Calculated properties

With SevenNet-0 (machine-learned potential), we obtain for PtCoLa2Ge4 [Amm2, No. 38] (remark: without LO-TO splitting) a highest zone-center phonon frequency of 237 cm-1.
With MACE-MPA-0 (machine-learned potential), we obtain for KPdH [Cmcm] (remark: without LO-TO splitting) a highest zone-center phonon frequency of 1399 cm-1.
With PET-OMat-S (machine-learned potential), we obtain for Mg3Se2Te [Cc] (remark: without LO-TO splitting) a highest zone-center phonon frequency of 283 cm-1.
With PET-OMat-S (machine-learned potential), we obtain for Cu3CoTi4 [I4mm, No. 107] (remark: without LO-TO splitting) a highest zone-center phonon frequency of 301 cm-1.